When Co2ZrGe2 (I4/mmm, tetragonal) is calculated with DFT-LDA, the C33 is 310.0 GPa, the C44 is 97.34 GPa, the Poisson's ratio ν_H in the Hill approximation is 0.286, the polycrystalline longitudinal sound velocity is 6.041 km/s, the transverse elastic wave velocity in the polycrystal is 3.305 km/s and the elastic-constant Debye temperature T_D is 458.3 K.
When Sc2PC (R-3m) is calculated with r²SCAN, the theoretical density is 3.547 g/cm^3, the average nearest-neighbor distance is 2.417 Å, the a-axis lattice constant is 3.369 Å, the lattice parameter c is 18.98 Å and the average distance from the C site to its 6 nearest neighbors is 2.313 Å.
When Sn2GePb5 (Pm, monoclinic) (under biaxial strain of +1.5% in the (001) plane) is calculated with PET-OMat-S (machine-learned potential) (remark: without LO-TO splitting), the top zone-centre optical mode is 156 cm^-1.
We ran BEEF-vdW on In3Al2AsSb4 (R3m, rhombohedral) (under biaxial strain of -1.5% in the (0001) plane) (remark: without LO-TO splitting) and found that its top zone-centre optical mode is 336 cm^-1.